## Ga3SbBi2 (P3m1)
PBEsol results
ΔH$_f$: -0.02 eV per atom

## GaIn$_3$Sb$_4$ (No. 215)
PBEsol results
elastic modulus C$_{11}$: 64.21 GPa
elastic modulus C$_{12}$: 34.83 GPa

## Au$_3$Li$_2$Cl$_6$ (No. 12)
PBE results
mean atomic volume: 24.8 Å3/atom

## Ni$_3$CoSi$_4$ (No. 6)
PW91 results
calculated bandgap energy: 0.00 eV

## ZrTiS4 (P-3m1), +5.4% shear strain between [0001] and [1-100]
MACE-MPA-0+D3(BJ) (machine-learned potential) results
remark: without LO-TO splitting
top zone-centre optical mode: 345 cm-1

## TlFe$_2$ (No. 65)
PET-OMat-S (machine-learned potential) results
remark: not the ground state
mean atomic volume: 15.7 Å3/atom

## NiTi$_2$ (No. 227), +1.2% uniaxial strain parallel to [001]
PBEsol results
density of electronic states g(E) within roughly 0.4 eV on either side of the Fermi level: 1.467 states/eV per atom
energy relative to the unstrained structure: 0.759 meV per atom
σ$_{uniaxial}$ (tensile > 0): 1.329 GPa

## AgZr$_2$ (No. 69)
PBE results
a: 4.601 angstrom
cell parameter along the b axis: 4.608 angstrom
c-axis lattice parameter: 12.11 angstrom
theoretical density: 7.512 g/cm3
mean nearest-neighbor separation: 3.033 angstrom